amorphous HfO₂ on an amorphous In₃GaZn₂O₈ substrate, N on O's site with added H (charge 0; 0.9 Å into the amorphous In3GaZn2O8 from the interface; nearest its centre are H at 0.5 Å, N at 0.5 Å and Ga at 2.0 Å) in a stack by PBEsol on HSE06 geometries (remark: atoms' shifts narrowly missed their lab check; one small model of the interface) -> initial-state Ga 2p binding energy shift due to the defect, for a single atom 2.0 Å from the defect centre 0.05 eV, initial-state Zn 2p binding energy shift due to the defect, for a single atom 2.1 Å from the defect centre 0.05 eV, initial-state Hf 4f binding energy shift due to the defect, for a single atom 2.4 Å from the defect centre 0.01 eV, initial-state O 1s binding energy shift due to the defect, for a single atom 2.5 Å from the defect centre -0.01 eV, initial-state O 1s binding energy shift due to the defect, for a single atom 2.6 Å from the defect centre -0.06 eV, initial-state O 1s binding energy shift due to the defect, for a single atom 2.9 Å from the defect centre 0.06 eV
pseudomorphic Al0.25Ga0.75N on GaN(0001), N vacancy (charge -1; 6.2 Å into the GaN from the interface at the N face (000-1) of GaN; nearest its centre are Ga at 1.8 Å, Ga at 1.8 Å and Ga at 1.8 Å) in a stack by PBEsol on HSE06 geometries (remark: atoms' shifts narrowly missed their lab check; one small model of the interface; the alloy is an ordered stand-in) -> average initial-state Ga 2p BE shift due to the defect for the 3 atoms in the lower-valued of 2 groups 1.8 Å from its center -0.28 eV, initial-state contribution to the defect-induced Ga 2p binding-energy shift ΔEB of an individual atom 1.8 Å from the defect center (algebraically higher of 2 distinct shifts at that distance) -0.24 eV, defect-induced N 1s core-level binding energy shift (initial-state approximation, mean of 3 atoms at 3.0 Å from the defect centre) -0.19 eV, defect-induced N 1s core-level binding energy shift (initial-state approximation, mean of 2 atoms at 3.1 Å from the defect centre) -0.24 eV, initial-state Ga 2p binding energy shift due to the defect, for a single atom 3.2 Å from the defect centre -0.37 eV, defect-induced N 1s core-level binding energy shift (initial-state approximation, mean of 2 atoms at 3.2 Å from the defect centre) -0.42 eV
pseudomorphic Al0.25Ga0.75As on GaAs(001), Ga on As's site (charge 0; spin moment 2 μB; 4.9 Å into the Al0.25Ga0.75As from the interface; nearest its centre are Ga at 0.0 Å, Ga at 2.4 Å and Ga at 2.5 Å) in a stack by PBEsol on HSE06 geometries (remark: atoms' shifts narrowly missed their lab check; one small model of the interface; the alloy is an ordered stand-in) -> initial-state Ga 2p binding energy shift due to the defect, for a single atom 2.4 Å from the defect centre -0.48 eV, defect-induced Ga 2p core-level binding energy shift (initial-state approximation, mean of 2 atoms at 2.5 Å from the defect centre) -0.16 eV, initial-state Al 2p binding energy shift due to the defect, for a single atom 2.6 Å from the defect centre -0.20 eV, average initial-state As 3d BE shift due to the defect for the 3 atoms in the lower-valued of 2 groups 4.0 Å from its center -0.12 eV, mean defect-induced chemical shift of the arsenic 3d binding energy (initial state, 6 atoms, higher-valued of 2 environments at 4.0 Å from the defect centre) 0.03 eV, defect-induced As 3d core-level binding energy shift (initial-state approximation, mean of 3 atoms at 4.1 Å from the defect centre) -0.03 eV
Al₂O₃ layer on the (0001) surface of GaN, Ga vacancy (charge +3; 6.1 Å into the GaN from the interface at the Ga face (0001) of GaN; nearest its centre are N at 0.7 Å, N at 1.6 Å and N at 1.7 Å) in a stack by PBEsol on HSE06 geometries (remark: atoms' shifts narrowly missed their lab check; one small model of the interface; the glass has partly ordered; atoms move off their sites) -> defect-induced Ga 2p XPS binding energy shift in the initial-state approximation for an atom located 3.1 Å from the center of the defect, ranked 2nd of the 4 types there in descending order of value 1.14 eV, change in Ga 2p binding energy on introducing the defect (initial-state model, single-atom value, highest among 4 kinds of site 3.1 Å from the defect centre) 1.50 eV, initial-state ΔBE(Ga 2p) due to the defect (single atom, lower ΔBE of 2 site types 3.2 Å from defect center) 0.29 eV, initial-state contribution to the defect-induced Ga 2p binding-energy shift ΔEB of an individual atom 3.2 Å from the defect center (algebraically higher of 2 distinct shifts at that distance) 1.07 eV, initial-state N 1s binding energy shift due to the defect, for a single atom 3.2 Å from the defect centre 0.96 eV, defect-induced Ga 2p core-level binding energy shift (initial-state approximation, mean of 2 atoms at 3.3 Å from the defect centre) 1.19 eV
Si3N4 on the polar faces of Al0.25Ga0.75N, interstitial H (charge +1; 3.9 Å into the Al0.25Ga0.75N from the interface at the metal face (0001) of Al0.25Ga0.75N; nearest its centre are H at 0.0 Å, N at 1.0 Å and Ga at 2.0 Å) in a stack by PBEsol on HSE06 geometries (remark: atoms' shifts narrowly missed their lab check; one small model of the interface) -> initial-state ΔBE(Ga 2p) due to the defect (single atom, lower ΔBE of 2 site types 3.3 Å from defect center) 0.40 eV, initial-state contribution to the defect-induced Ga 2p binding-energy shift ΔEB of an individual atom 3.3 Å from the defect center (algebraically higher of 2 distinct shifts at that distance) 0.49 eV, initial-state N 1s binding energy shift due to the defect, for a single atom 3.3 Å from the defect centre 0.42 eV, initial-state N 1s binding energy shift due to the defect, for a single atom 3.4 Å from the defect centre 0.24 eV